Computed values

PBE run on InGa3P2Sb2 (Cm) (remark: doubtful: it includes the strain energy of another functional's geometry) finished: alloy formation enthalpy from the R3m parent compounds In2PSb and Ga2PSb = -6.466 meV atom⁻¹